{"compound": "MeCpH adsorbed on Pt(111)", "system": "MeCpH: 1-methylcyclopentadiene", "method": "rev-vdW-DF2", "ΔZPE_ads [eV]": 0.04, "net Bader charge of the adsorbate [e]": 0.18, "work function change upon adsorption at one adsorbate per 1.29 nm² [eV]": -1.10, "upper end of the adsorbate's harmonic vibrational spectrum [cm⁻¹]": 3050}